DFT results

GaSc3O6 (space group #146) was studied in DFT (LDA), where its volume equals 11 Å³ per atom.
Ca6N2SbAs (space group #225) (biaxial ε_∥ = -1.2%, (110) plane) was studied in DFT-PBE, where its density equals 3.507 g/cm³, its mean distance to the nearest neighbour equals 2.589 Å, its shortest distance from As to its first shell of neighbours equals 3.370 Å, its longest distance from As to its first shell of neighbours equals 3.428 Å and its strain normal to the (110) plane equals 0.507 %.
Within MACE-MPA-0 (machine-learned potential), Nb2Sn2Pb4O13 (space group #44) is found to have a lowest optical phonon at the zone centre (negative if imaginary) of -65.70 cm⁻¹.
Within DFT-PBEsol, CuAl3 (space group C2/m) is found to have a shortest distance from Cu to its first shell of neighbours of 2.638 Å and a longest distance from Cu to its first shell of neighbours of 2.800 Å.